Q: What does scalar-relativistic CCSD(T) give for the isolated neutral F–K diatomic system (lowest electronic state found, spin-unrestricted) (remark: unlike r2SCAN's)?
A: The Nα − Nβ at R = 0.4 Å is 2.

Task: estimate the scalar-relativistic MP2 result for an isolated pair of neutral Ba and Bi atoms (lowest electronic state found, spin-unrestricted) (remark: unlike r2SCAN's).
Answer: Nα − Nβ at R = 0.8 Å 3

Q: What does scalar-relativistic MP2 give for the isolated neutral B–Mo diatomic system (lowest electronic state found, spin-unrestricted) (remark: unlike r2SCAN's)?
A: The Nα − Nβ at R = 0.9 Å is 1, the Nα − Nβ at R = 1.2 Å is 1 and the Nα − Nβ at R = 1.6 Å is 1.

Task: estimate the scalar-relativistic Hartree-Fock result for the isolated neutral Ni–Tc diatomic system (lowest electronic state found, spin-unrestricted) (remark: unlike r2SCAN's).
Answer: Nα − Nβ at R = 1.1 Å 3, Nα − Nβ at R = 1.5 Å 5, Nα − Nβ at R = 1.8 Å 7 and Nα − Nβ at R = 2 Å 7

Task: estimate the scalar-relativistic r2SCAN result for the isolated neutral Mn–As diatomic system (lowest electronic state found, spin-unrestricted).
Answer: Nα − Nβ at R = 1.3 Å 2, Nα − Nβ at R = 1.4 Å 4, Nα − Nβ at R = 1.5 Å 4 and Nα − Nβ at R = 1.6 Å 4

Task: estimate the scalar-relativistic MP2 result for the isolated neutral N–Lu diatomic system (lowest electronic state found, spin-unrestricted) (remark: unlike r2SCAN's).
Answer: Nα − Nβ at R = 0.2 Å 2, Nα − Nβ at R = 0.25 Å 2, Nα − Nβ at R = 0.35 Å 2, Nα − Nβ at R = 0.4 Å 2, Nα − Nβ at R = 0.45 Å 2 and Nα − Nβ at R = 0.7 Å 0.00

Q: What does scalar-relativistic r2SCAN give for the isolated neutral P–Tl diatomic system (lowest electronic state found, spin-unrestricted)?
A: The Nα − Nβ at R = 0.8 Å is 0.00, the Nα − Nβ at R = 0.9 Å is 0.00, the Nα − Nβ at R = 1 Å is 0.00, the Nα − Nβ at R = 1.1 Å is 0.00, the Nα − Nβ at R = 1.2 Å is 0.00 and the Nα − Nβ at R = 1.3 Å is 0.00.

Task: estimate the scalar-relativistic LDA result for the isolated neutral Si–Cu diatomic system (lowest electronic state found, spin-unrestricted) (remark: unlike r2SCAN's).
Answer: Nα − Nβ at R = 0.7 Å 1 and Nα − Nβ at R = 1.4 Å 1

Q: What does scalar-relativistic r2SCAN give for the isolated neutral B–Tl diatomic system (lowest electronic state found, spin-unrestricted)?
A: The Nα − Nβ at R = 1.1 Å is 2, the Nα − Nβ at R = 1.2 Å is 2, the Nα − Nβ at R = 1.3 Å is 2, the Nα − Nβ at R = 1.4 Å is 2, the Nα − Nβ at R = 1.5 Å is 2 and the Nα − Nβ at R = 1.6 Å is 2.

Q: What does scalar-relativistic r2SCAN give for an isolated pair of neutral Zn and Ba atoms (lowest electronic state found, spin-unrestricted) (remark: spin-contaminated, so the true ground state's may differ)?
A: The Nα − Nβ at R = 0.3 Å is 0.00, the Nα − Nβ at R = 0.35 Å is 0.00 and the Nα − Nβ at R = 0.4 Å is 0.00.

Q: What does scalar-relativistic r2SCAN give for the isolated neutral Rh–Pd diatomic system (lowest electronic state found, spin-unrestricted) (remark: spin-contaminated, so the true ground state's may differ)?
A: The Nα − Nβ at R = 0.5 Å is 1, the Nα − Nβ at R = 0.6 Å is 1, the Nα − Nβ at R = 0.7 Å is 1 and the Nα − Nβ at R = 0.8 Å is 1.

Task: estimate the scalar-relativistic CCSD(T) result for the isolated neutral P–Ga diatomic system (lowest electronic state found, spin-unrestricted) (remark: unlike r2SCAN's).
Answer: Nα − Nβ at R = 1.8 Å 0.00

Q: What does scalar-relativistic ωB97M-V give for an isolated pair of neutral Tl atoms (lowest electronic state found, spin-unrestricted) (remark: unlike r2SCAN's)?
A: The Nα − Nβ at R = 0.6 Å is 4.

Task: estimate the scalar-relativistic r2SCAN result for an isolated pair of neutral La and Ta atoms (lowest electronic state found, spin-unrestricted).
Answer: Nα − Nβ at R = 0.4 Å 0.00, Nα − Nβ at R = 0.45 Å 0.00, Nα − Nβ at R = 0.5 Å 0.00, Nα − Nβ at R = 0.6 Å 0.00, Nα − Nβ at R = 0.7 Å 4 and Nα − Nβ at R = 0.8 Å 0.00

Q: What does scalar-relativistic r2SCAN give for a pair of neutral Ir atoms in vacuum (lowest electronic state found, spin-unrestricted) (remark: spin-contaminated, so the true ground state's may differ)?
A: The Nα − Nβ at R = 1 Å is 2.

Q: What does scalar-relativistic MP2 give for the isolated neutral Cr–Ge diatomic system (lowest electronic state found, spin-unrestricted) (remark: unlike r2SCAN's)?
A: The Nα − Nβ at R = 1.1 Å is 0.00, the Nα − Nβ at R = 1.2 Å is 2 and the Nα − Nβ at R = 2.2 Å is 8.

Q: What does scalar-relativistic r2SCAN give for the isolated neutral Ca–Ba diatomic system (lowest electronic state found, spin-unrestricted) (remark: spin-contaminated, so the true ground state's may differ)?
A: The Nα − Nβ at R = 2.8 Å is 2, the Nα − Nβ at R = 3 Å is 2 and the Nα − Nβ at R = 3.25 Å is 2.

Q: What does scalar-relativistic PBE0 give for the isolated neutral Cl–Sc diatomic system (lowest electronic state found, spin-unrestricted) (remark: unlike r2SCAN's)?
A: The Nα − Nβ at R = 1.2 Å is 0.00 and the Nα − Nβ at R = 2 Å is 0.00.

Q: What does scalar-relativistic Hartree-Fock give for the isolated neutral Sr–Os diatomic system (lowest electronic state found, spin-unrestricted) (remark: unlike r2SCAN's)?
A: The Nα − Nβ at R = 2.2 Å is 4.

Task: estimate the scalar-relativistic ωB97M-V result for the isolated neutral K–Y diatomic system (lowest electronic state found, spin-unrestricted) (remark: unlike r2SCAN's).
Answer: Nα − Nβ at R = 1.2 Å 2 and Nα − Nβ at R = 1.3 Å 2

Task: estimate the scalar-relativistic MP2 result for the isolated neutral Ne–La diatomic system (lowest electronic state found, spin-unrestricted) (remark: unlike r2SCAN's).
Answer: Nα − Nβ at R = 0.5 Å 5, Nα − Nβ at R = 2.8 Å 1 and Nα − Nβ at R = 3 Å 1

Q: What does scalar-relativistic PBE0 give for the isolated neutral Mg–Lu diatomic system (lowest electronic state found, spin-unrestricted) (remark: unlike r2SCAN's)?
A: The Nα − Nβ at R = 2 Å is 3 and the Nα − Nβ at R = 2.2 Å is 3.

Q: What does scalar-relativistic r2SCAN give for the isolated neutral Ar–I diatomic system (lowest electronic state found, spin-unrestricted)?
A: The Nα − Nβ at R = 1.3 Å is 1, the Nα − Nβ at R = 1.4 Å is 1, the Nα − Nβ at R = 1.5 Å is 1, the Nα − Nβ at R = 1.6 Å is 1, the Nα − Nβ at R = 1.8 Å is 1 and the Nα − Nβ at R = 2 Å is 1.

Q: What does scalar-relativistic ωB97M-V give for the isolated neutral Re–Pt diatomic system (lowest electronic state found, spin-unrestricted) (remark: unlike r2SCAN's)?
A: The Nα − Nβ at R = 1.3 Å is 1.

Task: estimate the scalar-relativistic r2SCAN result for the isolated neutral Ar–Ag diatomic system (lowest electronic state found, spin-unrestricted).
Answer: Nα − Nβ at R = 0.6 Å 1, Nα − Nβ at R = 0.7 Å 1, Nα − Nβ at R = 0.8 Å 1, Nα − Nβ at R = 0.9 Å 1, Nα − Nβ at R = 1 Å 1 and Nα − Nβ at R = 1.1 Å 1

Task: estimate the scalar-relativistic r2SCAN result for the isolated neutral C–Ne diatomic system (lowest electronic state found, spin-unrestricted).
Answer: Nα − Nβ at R = 0.8 Å 2, Nα − Nβ at R = 0.9 Å 2, Nα − Nβ at R = 1 Å 2, Nα − Nβ at R = 1.1 Å 2, Nα − Nβ at R = 1.2 Å 2 and Nα − Nβ at R = 1.3 Å 2

Task: estimate the scalar-relativistic Hartree-Fock result for an isolated pair of neutral Na and Te atoms (lowest electronic state found, spin-unrestricted) (remark: the basis may hold a barely bound electron too tightly; unlike r2SCAN's).
Answer: Nα − Nβ at R = 0.2 Å 3

Q: What does scalar-relativistic MP2 give for an isolated pair of neutral Co atoms (lowest electronic state found, spin-unrestricted) (remark: unlike r2SCAN's)?
A: The Nα − Nβ at R = 0.5 Å is 4, the Nα − Nβ at R = 1.1 Å is 0.00, the Nα − Nβ at R = 1.5 Å is 6, the Nα − Nβ at R = 1.8 Å is 4 and the Nα − Nβ at R = 2 Å is 0.00.

Q: What does scalar-relativistic r2SCAN give for the isolated neutral Mn–Sr diatomic system (lowest electronic state found, spin-unrestricted) (remark: spin-contaminated, so the true ground state's may differ)?
A: The Nα − Nβ at R = 1.8 Å is 3, the Nα − Nβ at R = 2 Å is 3, the Nα − Nβ at R = 2.2 Å is 3, the Nα − Nβ at R = 2.4 Å is 3, the Nα − Nβ at R = 2.6 Å is 5 and the Nα − Nβ at R = 2.8 Å is 5.

Task: estimate the scalar-relativistic r2SCAN result for the isolated neutral C–Cs diatomic system (lowest electronic state found, spin-unrestricted).
Answer: Nα − Nβ at R = 0.45 Å 1, Nα − Nβ at R = 0.5 Å 1, Nα − Nβ at R = 0.6 Å 1, Nα − Nβ at R = 0.7 Å 1, Nα − Nβ at R = 0.8 Å 1 and Nα − Nβ at R = 0.9 Å 1

Q: What does scalar-relativistic LDA give for the isolated neutral Sr–In diatomic system (lowest electronic state found, spin-unrestricted) (remark: unlike r2SCAN's)?
A: The Nα − Nβ at R = 0.4 Å is 1 and the Nα − Nβ at R = 2.8 Å is 1.

Task: estimate the scalar-relativistic Hartree-Fock result for the isolated neutral Se–La diatomic system (lowest electronic state found, spin-unrestricted) (remark: unlike r2SCAN's).
Answer: Nα − Nβ at R = 0.7 Å 5, Nα − Nβ at R = 0.9 Å 3, Nα − Nβ at R = 1 Å 3 and Nα − Nβ at R = 1.5 Å 3